Formula & System & Method & Remark & Result \\
\hline
gaseous GaF2(NH2) & name: amidodifluorogallium & r2SCAN-D4//ωB97X-D3(BJ) & this method's mean absolute error is over its lab check's limit & vertical IE 10.69 eV \\
gaseous Ni(PF3)4 & name: tetrakis(trifluorophosphine)nickel & PBE0-D3(BJ)//ωB97X-D3(BJ) & not checked against measurements; the double hybrid and the other functionals disagree & vertical IE 9.29 eV; ionization energy (adiabatic) 8.28 eV \\